Computed values

| Crystal | Space group | Functional | Remark | Magnetization M [μB per atom] |
|---|---|---|---|---|
| MgTi3O6 | R-3 | DFT (r2SCAN) | - | 0.00 |
| AlNbMoO7 | P21/m, no. 11 | r²SCAN+rVV10 | - | 0.00 |
| Ge3MoN4 | R-3m | DFT (r2SCAN) | - | 0.00 |
| Ru2WReO8 | Pnn2, no. 34 | DFT (r2SCAN) | - | 0.00 |
| InVTe3 | P21/m, no. 11 | HSE06+D3 | the magnetic order is undecided | 0.40 |
| Sr6Nb4O15 | P-1 | DFT (r2SCAN) | the magnetic order is undecided | 0.08 |
| Nb2SeS2 | P21/m, no. 11 | r²SCAN+rVV10 | the magnetic order is undecided | 0.03 |
| Li2AgF6 | C2/m | DFT (r2SCAN) | - | 0.00 |
| CrSi2O5 | C2/m, no. 12 | r²SCAN+U+rVV10 | - | 0.00 |
| Ga2IrO5 | C2/c, no. 15 | DFT (r2SCAN) | the magnetic order is undecided | 0.02 |
| Ge2Si3Se5 | Pnma, no. 62 | r²SCAN+rVV10 | - | 0.00 |
| Sc2Ir2B | Cmcm | DFT (r2SCAN) | - | 0.00 |
| SrCr3Ga5 | P4/nmm, no. 129 | DFT (r2SCAN) | the magnetic order is undecided | 0.00 |
| In2RuO6 | P212121 | DFT (r2SCAN) | the magnetic order is undecided | 0.22 |
| Mg2TiO3 | Immm | r²SCAN+U | - | 0.00 |
| Ge2SiS6 | P42/m, no. 84 | r²SCAN+rVV10 | - | 0.00 |
| Na3FeSc2Ir2O9 | P63/mmc, no. 194 | DFT (r2SCAN) | - | 0.00 |
| BaZnPtTe3 | Pmc21 | DFT (r2SCAN) | - | 0.00 |
| Tl2SnGeTe4 | I-42m, no. 121 | DFT (r2SCAN) | - | 0.00 |
| YMn2GaGe | I4mm, no. 107 | DFT (r2SCAN) | - | 0.00 |
| Mn2FeS3 | P4/nmm, no. 129 | DFT (r2SCAN) | - | 0.00 |
| PtTi2Te4 | C2/m, no. 12 | r²SCAN+rVV10 | - | 0.00 |
| K2Nb3SbO11 | C2, no. 5 | DFT (r2SCAN) | - | 0.00 |
| Ba4SrO5 | I4/m | DFT (r2SCAN) | - | 0.00 |